Computed values

Within r2SCAN+rVV10, the reaction O-W(NtBu)2(NMe2)* + OH → O-W(NtBu)2(OH)* + NMe2 (ligand's substitution by a radical; following O-H* + W(NtBu)2(NMe2)2 → O-W(NtBu)2(NMe2)* + HNMe2; the grafted W is bonded to one O of the surface) on α-cristobalite SiO2(101) terminated by 4.9 non-geminal single silanol groups per nm² (slab model with a 1.63 nm² lateral cell) (remark: not checked against measurements; depends on whether the radical takes a hydrogen bond; the surface has already gained unpaired spins) is found to have a barrier height referenced to the adsorbed state of 0.51 eV and an overall energy barrier including desorption (largest rise from any state to a later one) of 0.93 eV.